{"compound": "α-cristobalite SiO₂(101) surface with 4.9 single silanol groups per nm²", "system": "band of the O-H stretch of OH bonded to Zr (the 2nd highest in wavenumber of 3 such; one mode per cell) at the reacting site before the step Zr-O-H* + Hf(NMe2)4 → Zr-O-Hf(NMe2)3* + HNMe2 (earlier: ZrCl4 binds at O-H and loses Cl as HCl, then H2O replaces the grafted group's Cl with OH, releasing HCl (three times)), 1.6 nm² cell", "method": "r2SCAN+rVV10", "remark": "not checked against measurements", "absolute IR intensity A per cell (E-field perpendicular to the surface) [km/mol]": 0.3}
{"compound": "hydrogen-terminated silicon (100)-(2×1) with one hydrogen atom at each end of every dimer", "system": "band of the Si-C stretch of CH2 bonded to C and Si (one mode per cell) at the reacting site after the step Si-H* + Si(nPr)Cl3 → Si-Si(nPr)Cl2* + HCl, 1.2 nm² cell", "method": "GGA-PBEsol", "remark": "not checked against measurements; the product may have lower forms", "absolute IR intensity A per cell (E-field perpendicular to the surface) [km/mol]": 6.6}
{"compound": "amorphous InGaZnO₄ with a surface OH density of 6.9 nm⁻²", "system": "band of the antisymmetric Si-C stretch of CH3 bonded to Si (mixed with the rock of CH3 bonded to Si; skeletal bend at Si bonded to two C and two O; one mode per cell) at the reacting site after the step O-H* + O-SiMe2(NMe2)* → (O)2SiMe2* + HNMe2 (earlier: SiMe2(NMe2)2 binds at O-H and loses NMe2 as HNMe2), 1.2 nm² cell", "method": "rev-vdW-DF2", "remark": "not checked against measurements; one small patch, and a learned potential made the glass; the product may have lower forms", "absolute IR intensity A per cell (E-field perpendicular to the surface) [km/mol]": 25}
{"compound": "monoclinic HfO₂(001) surface after amination, with 3.8 bridging NH₂ per nm² and 3.8 bridging OH per nm²", "system": "band of the antisymmetric N-H stretch of NH2 bonded to two Hf (3 modes per cell) at the reacting site before the step N-H* + HfCl4 → N-HfCl3* + HCl, 1.1 nm² cell", "method": "r2SCAN+rVV10", "remark": "not checked against measurements", "absolute IR intensity A per cell (E-field perpendicular to the surface) [km/mol]": 3.8}
{"compound": "β-Si3N4(0001) with 6.0 NH2 and 6.0 NH per nm²", "system": "band of the rock of NH2 bonded to two Si (one mode per cell) at the reacting site after the step N-MoF5* + N2H4 → N-MoF4(NHNH2)* + HF (earlier: MoF6 binds at N-H and loses F as HF; one surface proton had also moved), 1.5 nm² cell", "method": "rev-vdW-DF2", "remark": "not checked against measurements; the product may have lower forms; less sure, as it couples to atoms that were held", "absolute IR intensity A per cell (E-field perpendicular to the surface) [km/mol]": 9.0}
{"compound": "Ru(0001) with hcp-site O at one-quarter-monolayer coverage in a (2×2) arrangement", "system": "band of the skeletal bend at C bonded to three C, Pt and Ru (mixed with the C-C stretch of CH2 bonded to C and Ru; rock of CH2 bonded to C and Ru; the highest in wavenumber of 4 such; one mode per cell) at the reacting site after the step Pt(MeCp)Me3 → C9H15Pt* + H* (Pt(MeCp)Me3 dissociates at a C-H bond of the ring's methyl), 1.0 nm² cell", "method": "GGA-PBEsol", "remark": "not checked against measurements; the product may have lower forms", "absolute IR intensity A per cell (E-field perpendicular to the surface) [km/mol]": 2.2}